Calculated properties

Task: estimate the DFT-LDA result for the (0001) surface of VGe2 [P6222] (8.8 Å film).
Answer: total magnetic moment per atom 0.2 μ_B/atom

Q: What does hybrid DFT (HSE06) give for a sheet of SnVS4 [P2/m, no. 10] (layer count 3)?
A: The computed band-gap energy is 0.0 eV.

Q: What does SCAN give for Y3As2P [Immm, no. 71]?
A: The electronic DOS in a window of about ±0.4 eV centered on the Fermi energy is 0.095 states/eV per atom.

Task: estimate the PET-MAD-S 1.6 (machine-learned potential) result for a neutral Ir antisite on the W site in WIrO5 [Amm2, no. 38] (28-atom supercell, elemental reference states).
Answer: formation energy E_f 5.7 eV

Task: estimate the MACE-MPA-0+D3(BJ) (machine-learned potential) result for a neutral As antisite on the Al site (next to 4 As) in BAl3P2As2 [P3m1, no. 156] (32-atom supercell, elemental reference states).
Answer: formation energy E_f 1.2 eV

Task: estimate the DFT-LDA result for the (110) surface of PbInTe2 [P4/mmm, no. 123] (d_slab = 6.3 Å) (remark: doubtful).
Answer: electronic DOS in a window of about ±0.2 eV centered on the Fermi energy 0.336 states/eV per atom

Q: What does MACE-MPA-0 (machine-learned potential) give for PbZrSrBaO6 [P4_2/mmc, no. 131]?
A: The atomic volume is 16 Å³/atom.

Q: What does PBE+D3 give for a neutral Cu vacancy in AlCu [P4/mmm] (32-atom cell)?
A: The electronic DOS in a window of about ±0.4 eV centered on the Fermi energy is 0.298 states/eV per atom.

Task: estimate the DFT (PBE) result for the (001) surface of Sc4YN5 [I4/m, no. 87] (d_slab = 4.6 Å).
Answer: conduction band minimum below the vacuum level 2.6 eV

Task: estimate the DFT (PBE) result for a substitutional Bi impurity at the Sn site (site 2 of 2) in a sheet of ordered Sn0.75Si0.25S2 (site fraction 1/6).
Answer: workfunction 6.3 eV

Task: estimate the r2SCAN+SOC result for the (11-20) surface of Pb2CGe [R3m, no. 160] (d_slab = 9.9 Å) (remark: doubtful).
Answer: electronic DOS in a window of about ±0.2 eV centered on the Fermi energy 0.401 states/eV per atom

Task: estimate the DFT (PBE) result for a neutral V-on-Sb antisite in V6AlSb [Pm-3] (32-atom cell).
Answer: mean outward NN displacement Δr around the defect -0.098 Å and maximum displacement of a host atom from its unrelaxed position 0.098 Å